Calculated properties

Q: What does SCAN+rVV10 give for Bi2AuF12 (P-1) (remark: doubtful: it includes the strain energy of another functional's geometry)?
A: The heat of formation is -1.7 eV per atom.

Task: estimate the r2SCAN meta-GGA result for the Zn_In defect (site 6 of 6) in In3P2Sb (Cm) (1 in 18).
Answer: unit cell dimension a 14.36 Å, unit cell dimension b 4.239 Å, lattice constant c 12.32 Å, ⟨dNN⟩ (dopant site, 4-fold coordination) 2.532 Å and lattice volume change on a per-atom basis -1.852 %

Task: estimate the HSE06 hybrid DFT result for SnSi2N4 (P2_1/m).
Answer: calculated E_gap 3.7 eV

Q: What does r2SCAN+SOC give for a neutral Ga-on-Zr antisite (site 3 of 4) in Zr8Ga4CN3 (P-3m1) (48-atom cell, from the pure elements)?
A: The formation energy is 3.0 eV.

Task: estimate the DFT (PBEsol) result for a (001) slab of Ir4In2CaGe4 (about 13 Å thick (on the ordered crystal's own axes), with Si for the outermost Ge).
Answer: density of states within about 0.2 eV of the Fermi energy 0.472 states/eV per atom

Q: What does HSE06 hybrid DFT give for the (110) face of wurtzite-stannite ZnAg2SiS4 (10.0 Å film)?
A: The surface energy per unit area is 0.2 J m⁻².

Task: estimate the r2SCAN meta-GGA result for the Ta_Ru⁰ defect (site 2 of 3) in CuRu3Ta2Ti2 (R3m) (32-atom cell).
Answer: mean radial displacement of the defect's first coordination shell (positive outward) 0.008 Å and max. displacement of host atoms 0.047 Å

Task: estimate the r2SCAN meta-GGA result for Pd8Pt4Ba (C2/m).
Answer: density of states within about 0.4 eV of the Fermi energy 1.143 states/eV per atom